Simulation summary

| Crystal | Space group | Theory | Mass of Cu taken up in step 1 relative to initial sample mass [%] |
|---|---|---|---|
| orthorhombic B₃NbNi | Cmcm, #63 | DFT (r2SCAN) | 103.6 |
| rhombohedral N₆Sc₈Zr | R3̄, #148 | DFT (r2SCAN) | 4.0 |
| rhombohedral NY₂ | R3̄m, #166 | DFT (r2SCAN) | 33.1 |
| rhombohedral CN₃Y₈ | R3̄m, #166 | DFT (r2SCAN) | 24.9 |
| orthorhombic Ni₂Si₃Ti₂ | Cmcm, #63 | DFT (r2SCAN) | 85.5 |
| Ti8ON3 | C2/m | DFT (r2SCAN) | 9.6 |